DFT results

HSE06 hybrid DFT gives an Al atom (bonded to 2 O at 1.74 to 1.78 Å and 1 C at 1.90 Å; 2.9 Å from the defect's centre; 0.4 Å into the amorphous Al2O3 from the interface at the C face (000-1) of 4H-SiC) at an O vacancy (charge +2; 1.8 Å into the amorphous Al2O3 from the interface at the C face (000-1) of 4H-SiC) in a stack of Al2O3/4H-SiC(0001) stack (remark: one small model of the interface; includes a wider rearrangement of the stack; atoms move off their sites) an intrinsic-atomic-orbital (IAO) charge of Al (ground state) of 1.14 e. HSE06 hybrid DFT gives an Al atom (bonded to 4 N at 1.88 to 1.96 Å; 1.9 Å from the defect's centre; 1.3 Å into the Al0.25Ga0.75N from the interface at the N face (000-1) of Al0.25Ga0.75N) at an N dangling bond (backed by two Al and one Ga) (charge 0; spin moment 1 μB; 1.0 Å into the Al0.25Ga0.75N from the interface at the N face (000-1) of Al0.25Ga0.75N) in a stack of Si3N4/Al0.25Ga0.75N structure with polar interfaces (remark: one small model of the interface) an intrinsic-atomic-orbital (IAO) charge of Al (ground state) of 1.11 e. HSE06 hybrid DFT predicts that an Al atom (bonded to 3 N at 1.80 to 1.82 Å; 2.4 Å from the defect's centre; 3.3 Å into the Al0.25Ga0.75N from the interface at the Ga face (0001) of Al0.25Ga0.75N) at an N vacancy (charge +3; 4.0 Å into the Al0.25Ga0.75N from the interface at the Ga face (0001) of Al0.25Ga0.75N) in a stack of Al2O3 on Al0.25Ga0.75N(0001) (remark: one small model of the interface; the glass has partly ordered) has an intrinsic-atomic-orbital (IAO) charge of Al (ground state) of 1.11 e. HSE06 hybrid DFT gives an Al atom (bonded to 1 H at 1.67 Å and 3 O at 1.73 to 1.77 Å; bonded to the added H; 0.4 Å into the amorphous Al2O3 from the interface) at an O vacancy with added H (charge +1; 0.8 Å into the amorphous In3GaZn2O8 from the interface) in a stack of amorphous Al2O3 on amorphous In3GaZn2O8 (remark: one small model of the interface) an intrinsic-atomic-orbital (IAO) charge of Al (ground state) of 1.22 e. HSE06 hybrid DFT gives an added Al atom (bonded to 5 O at 1.77 to 2.06 Å; 2.1 Å into the amorphous HfO2 from the interface) at an O vacancy with 2 Al in place of 2 Hf beside it (charge 0; 1.1 Å into the amorphous HfO2 from the interface) in a stack of amorphous HfO2 on amorphous In3GaZn2O8 (remark: one small model of the interface; includes a wider rearrangement of the stack; atoms move off their sites) an intrinsic-atomic-orbital (IAO) charge of Al (ground state) of 1.19 e.